Computed values

formula & theory & remark & result \\
\hline
hydrogen interstitial (H_i) in a-In-Ga-Zn-O with In:Ga:Zn = 10:1:1 & HISS & a learned potential made the glass; the activation energy is too high, to judge by measurements & standard deviation over samples of the long-range migration barrier from the deepest site, charge +1 0.20 eV \\
hydrogen interstitial defect in a-In-Ga-O, In/Ga = 2/1 & HSE06 (relaxed in HSE06) & a learned potential made the glass; the activation energy is too high, to judge by measurements & standard deviation over samples of the long-range migration barrier from the deepest site, charge +1 0.13 eV \\
vacant O site in amorphous In–Ga–Zn oxide (In:Ga:Zn = 1:1:2) & r2SCAN meta-GGA & a learned potential made the glass; not checked against measurements & standard deviation over samples of the long-range migration barrier from the deepest site, charge +2 0.15 eV \\
vacant O site in amorphous In–Zn oxide (In:Zn = 1:2) & HSE06 (relaxed in HSE06) & a learned potential made the glass; not checked against measurements & standard deviation over samples of the long-range migration barrier from the deepest site, charge +2 0.11 eV \\
hydrogen interstitial (H_i) in a-In-Ga-Zn-O with In:Ga:Zn = 2:1:1 & DD-PBE0 & a learned potential made the glass; the activation energy is too high, to judge by measurements & standard deviation over samples of the long-range migration barrier from the deepest site, charge +1 0.20 eV \\
an O vacancy in amorphous Ga-Zn oxide (Ga:Zn = 2:1) & HSE06 (relaxed in HSE06) & a learned potential made the glass; not checked against measurements & standard deviation over samples of the long-range migration barrier from the deepest site, charge +2 0.26 eV \\
an O vacancy in amorphous In-Ga oxide (In:Ga = 3:1) & HSE06 (relaxed in HSE06) & a learned potential made the glass; not checked against measurements & standard deviation over samples of the long-range migration barrier from the deepest site, charge +2 0.23 eV \\
vacant O site in amorphous In–Ga oxide (In:Ga = 1:5) & r2SCAN meta-GGA & a learned potential made the glass; not checked against measurements & standard deviation over samples of the long-range migration barrier from the deepest site, charge +2 0.23 eV \\
vacant O site in amorphous In–Ga–Zn oxide (In:Ga:Zn = 2:1:2) & HSE06 hybrid DFT & a learned potential made the glass; not checked against measurements & standard deviation over samples of the long-range migration barrier from the deepest site, charge +2 0.13 eV \\
hydrogen interstitial (H_i) in a-In-Ga-Zn-O with In:Ga:Zn = 1:3:6 & r2SCAN meta-GGA & a learned potential made the glass; the activation energy is too high, to judge by measurements & standard deviation over samples of the long-range migration barrier from the deepest site, charge +1 0.10 eV \\
hydrogen interstitial defect in a-In-Zn-O, In/Zn = 2/1 & HSE06 hybrid DFT & a learned potential made the glass; the activation energy is too high, to judge by measurements & standard deviation over samples of the long-range migration barrier from the deepest site, charge +1 0.19 eV \\
vacant O site in amorphous In–Zn oxide (In:Zn = 1:1) & HSE06 hybrid DFT & a learned potential made the glass; not checked against measurements & standard deviation over samples of the long-range migration barrier from the deepest site, charge +2 0.15 eV \\
vacant O site in amorphous In–Zn oxide (In:Zn = 5:1) & DD-PBE0 & a learned potential made the glass; not checked against measurements & standard deviation over samples of the long-range migration barrier from the deepest site, charge +2 0.20 eV \\
interstitial H in amorphous InGaZnO4 of low density (5.53 g/cm³) & HSE06 (relaxed in HSE06) & a learned potential made the glass; the activation energy is too high, to judge by measurements & standard deviation over samples of the long-range migration barrier from the deepest site, charge +1 0.12 eV \\
vacant O site in amorphous In–Ga–Zn oxide (In:Ga:Zn = 4:1:1) & r2SCAN meta-GGA & a learned potential made the glass; not checked against measurements & standard deviation over samples of the long-range migration barrier from the deepest site, charge +2 0.25 eV \\
vacant O site in amorphous In–Ga–Zn oxide (In:Ga:Zn = 3:1:1) & HSE06 hybrid DFT & a learned potential made the glass; not checked against measurements & standard deviation over samples of the long-range migration barrier from the deepest site, charge +2 0.36 eV \\
hydrogen interstitial (H_i) in a-In-Ga-Zn-O with In:Ga:Zn = 4:2:3 & HISS & a learned potential made the glass; the activation energy is too high, to judge by measurements & standard deviation over samples of the long-range migration barrier from the deepest site, charge +1 0.24 eV \\
an O vacancy in amorphous In-Zn oxide (In:Zn = 1:3) & HSE06 hybrid DFT & a learned potential made the glass; not checked against measurements & standard deviation over samples of the long-range migration barrier from the deepest site, charge +2 0.23 eV \\
interstitial H in amorphous In-Ga-Zn oxide (In:Ga:Zn = 5:1:6) & HISS & a learned potential made the glass; the activation energy is too high, to judge by measurements & standard deviation over samples of the long-range migration barrier from the deepest site, charge +1 0.12 eV \\
vacant O site in amorphous In–Ga–Zn oxide (In:Ga:Zn = 3:2:1) & r2SCAN meta-GGA & a learned potential made the glass; not checked against measurements & standard deviation over samples of the long-range migration barrier from the deepest site, charge +2 0.15 eV \\
an O vacancy in amorphous In-Ga-Zn oxide (In:Ga:Zn = 1:2:1) & r2SCAN meta-GGA & a learned potential made the glass; not checked against measurements & standard deviation over samples of the long-range migration barrier from the deepest site, charge +2 0.22 eV \\
hydrogen interstitial (H_i) in a-In-Ga-Zn-O with In:Ga:Zn = 1:4:1 & DD-PBE0 & a learned potential made the glass; the activation energy is too high, to judge by measurements & standard deviation over samples of the long-range migration barrier from the deepest site, charge +1 0.13 eV \\
vacant O site in amorphous Ga–Zn oxide (Ga:Zn = 1:1) & r2SCAN meta-GGA & a learned potential made the glass; not checked against measurements & standard deviation over samples of the long-range migration barrier from the deepest site, charge +2 0.23 eV \\
interstitial H in amorphous In-Zn oxide (In:Zn = 1:5) & HSE06 (relaxed in HSE06) & a learned potential made the glass; the activation energy is too high, to judge by measurements & standard deviation over samples of the long-range migration barrier from the deepest site, charge +1 0.11 eV \\